Simulation summary

Ga3AlP4 (space group P-43m), Au on Al's site, an ordered alloy, with the pure elements as reservoirs by r2SCAN with HSE06 band edges (remark: not checked against measurements) => ΔH_f (E_F = E_VBM + E_g/2) 2.75 eV, thermodynamically stable charge state at E_F = E_VBM + E_g/2 -1 e
YAG (Y3Al5O12) (space group Ia-3d), Re on Al's site, on the 16a site with 6 O neighbours at a mean 1.92 Å, with the pure elements as reservoirs by r2SCAN with HSE06 band edges (remark: not checked against measurements) => ΔH_f (E_F = E_VBM + E_g/2) 5.40 eV, thermodynamically stable charge state at E_F = E_VBM + E_g/2 1 e
rhombohedral Bi2Se3 (space group R-3m), Te_Se, on the 6c site with 3 Bi neighbours at a mean 2.85 Å, with the pure elements as reservoirs by HSE06 (remark: not checked against measurements) => ΔH_f (E_F = E_VBM + E_g/2) 0.26 eV, thermodynamically stable charge state at E_F = E_VBM + E_g/2 0.00 e, formation energy E_f of the defect with charge 0 for a Fermi level at the top of the valence band 0.26 eV
ordered Ga0.5Al0.5Sb (space group P-4m2), Cd_Al, an ordered alloy, with the pure elements as reservoirs by r2SCAN+rVV10 with HSE06 band edges (remark: not checked against measurements) => ΔH_f (E_F = E_VBM + E_g/2) 0.65 eV, thermodynamically stable charge state at E_F = E_VBM + E_g/2 -1 e
ordered In0.75Al0.25As (space group P-43m), Li_Al, an ordered alloy, with the pure elements as reservoirs by r2SCAN+rVV10 with HSE06 band edges (remark: not checked against measurements) => ΔH_f (E_F = E_VBM + E_g/2) 1.50 eV, thermodynamically stable charge state at E_F = E_VBM + E_g/2 -2 e
inverse spinel Zn2SnO4 (space group P4_122), Se_O, on the 8d site with 3 Zn + 1 Sn neighbours at a mean 2.04 Å, with the pure elements as reservoirs by HSE06 (remark: not checked against measurements) => ΔH_f (E_F = E_VBM + E_g/2) 3.65 eV, thermodynamically stable charge state at E_F = E_VBM + E_g/2 0.00 e, formation energy E_f of the defect with charge +4 for a Fermi level at the top of the valence band -0.62 eV, formation energy E_f of the defect with charge +2 for a Fermi level at the top of the valence band 0.97 eV, formation energy E_f of the defect with charge 0 for a Fermi level at the top of the valence band 3.65 eV
ordered GeSe0.25S0.75 (space group P-1), P_Se, an ordered alloy, with the pure elements as reservoirs by rev-vdW-DF2 with HSE06 band edges (remark: not checked against measurements) => ΔH_f (E_F = E_VBM + E_g/2) 0.82 eV, thermodynamically stable charge state at E_F = E_VBM + E_g/2 -1 e
MgZn3Se4 (space group P-43m), Y on Zn's site, an ordered alloy, with the pure elements as reservoirs by r2SCAN with HSE06 band edges (remark: not checked against measurements) => ΔH_f (E_F = E_VBM + E_g/2) -2.09 eV, thermodynamically stable charge state at E_F = E_VBM + E_g/2 1 e
ordered Mg0.75Cd0.25Te (space group P-43m), F_Te, an ordered alloy, with the pure elements as reservoirs by rev-vdW-DF2 with HSE06 band edges (remark: not checked against measurements) => ΔH_f (E_F = E_VBM + E_g/2) -2.54 eV, thermodynamically stable charge state at E_F = E_VBM + E_g/2 1 e
ferroelectric LiTaO3, Cu_i, with the pure elements as reservoirs by rev-vdW-DF2 with HSE06 band edges (remark: a lower state may be missing; the guest may have taken a host atom's site; not checked against measurements) => ΔH_f (E_F = E_VBM + E_g/2) 1.42 eV, thermodynamically stable charge state at E_F = E_VBM + E_g/2 1 e
stibnite Sb2S3, Ag_i, with the pure elements as reservoirs by r2SCAN+rVV10 with HSE06 band edges (remark: a lower state may be missing; not checked against measurements) => ΔH_f (E_F = E_VBM + E_g/2) 0.57 eV, thermodynamically stable charge state at E_F = E_VBM + E_g/2 1 e
ordered AlSb0.75As0.25 (space group P-43m), Na_Al, an ordered alloy, with the pure elements as reservoirs by rev-vdW-DF2 with HSE06 band edges (remark: not checked against measurements) => ΔH_f (E_F = E_VBM + E_g/2) 1.81 eV, thermodynamically stable charge state at E_F = E_VBM + E_g/2 -1 e
rhombohedral BaTiO3, N_O, with the pure elements as reservoirs by rev-vdW-DF2 with HSE06 band edges (remark: not checked against measurements) => ΔH_f (E_F = E_VBM + E_g/2) 4.80 eV, thermodynamically stable charge state at E_F = E_VBM + E_g/2 -1 e
BiSbTe3 (space group P2/m), Si_Te, an ordered alloy, on the 2n site with 1 Sb + 2 Bi neighbours at a mean 3.04 Å, with the pure elements as reservoirs by HSE06 (remark: an unsure finite-size correction; not checked against measurements) => ΔH_f (E_F = E_VBM + E_g/2) 1.96 eV, thermodynamically stable charge state at E_F = E_VBM + E_g/2 -2 e, formation energy E_f of the defect with charge 0 for a Fermi level at the top of the valence band 2.12 eV, formation energy E_f of the defect with charge -2 for a Fermi level at the top of the valence band 2.60 eV
GaAl3P4 (space group P-43m), Sb on P's site, an ordered alloy, with the pure elements as reservoirs by HSE06 (remark: not checked against measurements) => ΔH_f (E_F = E_VBM + E_g/2) 1.34 eV, thermodynamically stable charge state at E_F = E_VBM + E_g/2 0.00 e, formation energy E_f of the defect with charge 0 for a Fermi level at the top of the valence band 1.34 eV
zinc-blende ZnSe, Ba_Zn, with the pure elements as reservoirs by r2SCAN with HSE06 band edges (remark: not converged with the cell's size; not checked against measurements) => ΔH_f (E_F = E_VBM + E_g/2) -0.69 eV, thermodynamically stable charge state at E_F = E_VBM + E_g/2 0.00 e
ordered Hf0.5Zr0.5O2 (space group P-1), Li_Zr, an ordered alloy, with the pure elements as reservoirs by HSE06 (remark: a hybrid suits this metal reservoir poorly; not checked against measurements) => ΔH_f (E_F = E_VBM + E_g/2) 7.40 eV, thermodynamically stable charge state at E_F = E_VBM + E_g/2 -3 e, formation energy E_f of the defect with charge +1 for a Fermi level at the top of the valence band 9.07 eV, formation energy E_f of the defect with charge 0 for a Fermi level at the top of the valence band 10.58 eV, formation energy E_f of the defect with charge -1 for a Fermi level at the top of the valence band 12.17 eV, formation energy E_f of the defect with charge -3 for a Fermi level at the top of the valence band 15.57 eV
orthorhombic Sb2Se3 (space group Pnma), Gd on Sb's site, on the 4c site with 6 Se neighbours at a mean 2.95 Å, with the pure elements as reservoirs by rev-vdW-DF2 with HSE06 band edges (remark: the guest's 4f shell is frozen; not checked against measurements) => ΔH_f (E_F = E_VBM + E_g/2) -3.91 eV, thermodynamically stable charge state at E_F = E_VBM + E_g/2 0.00 e
ordered ZnSe0.25S0.75 (space group P-43m), Mo_i, an ordered alloy, with the pure elements as reservoirs by rev-vdW-DF2 with HSE06 band edges (remark: a lower state may be missing; not checked against measurements) => ΔH_f (E_F = E_VBM + E_g/2) 4.26 eV, thermodynamically stable charge state at E_F = E_VBM + E_g/2 1 e
α-quartz GeO2 (space group P3121), Mn on Ge's site, with the pure elements as reservoirs by HSE06 (remark: a hybrid suits this metal reservoir poorly; not checked against measurements) => ΔH_f (E_F = E_VBM + E_g/2) 1.28 eV, thermodynamically stable charge state at E_F = E_VBM + E_g/2 0.00 e, formation energy E_f of the defect with charge +1 for a Fermi level at the top of the valence band -0.71 eV, formation energy E_f of the defect with charge 0 for a Fermi level at the top of the valence band 1.28 eV, formation energy E_f of the defect with charge -1 for a Fermi level at the top of the valence band 4.74 eV, formation energy E_f of the defect with charge -2 for a Fermi level at the top of the valence band 10.06 eV
ordered In0.25Al0.75P (space group P-43m), Cl_P, an ordered alloy, with the pure elements as reservoirs by HSE06 (remark: not checked against measurements) => ΔH_f (E_F = E_VBM + E_g/2) 0.87 eV, thermodynamically stable charge state at E_F = E_VBM + E_g/2 2 e, formation energy E_f of the defect with charge +2 for a Fermi level at the top of the valence band -1.54 eV, formation energy E_f of the defect with charge 0 for a Fermi level at the top of the valence band 1.79 eV
w-InN, Br_N, with the pure elements as reservoirs by r2SCAN with HSE06 band edges (remark: an unsure finite-size correction; not converged with the cell's size; not checked against measurements) => ΔH_f (E_F = E_VBM + E_g/2) -1.42 eV, thermodynamically stable charge state at E_F = E_VBM + E_g/2 2 e
ceria (CeO2) (space group Fm-3m), Li_Ce, with the pure elements as reservoirs by rev-vdW-DF2 with HSE06 band edges (remark: not checked against measurements) => ΔH_f (E_F = E_VBM + E_g/2) 9.09 eV, thermodynamically stable charge state at E_F = E_VBM + E_g/2 -3 e
luzonite Ga0.75Al0.25As, C_Al, an ordered alloy, with the pure elements as reservoirs by HSE06 (remark: not checked against measurements) => ΔH_f (E_F = E_VBM + E_g/2) 5.18 eV, thermodynamically stable charge state at E_F = E_VBM + E_g/2 1 e, formation energy E_f of the defect with charge +1 for a Fermi level at the top of the valence band 4.34 eV, formation energy E_f of the defect with charge 0 for a Fermi level at the top of the valence band 5.65 eV, formation energy E_f of the defect with charge -1 for a Fermi level at the top of the valence band 6.98 eV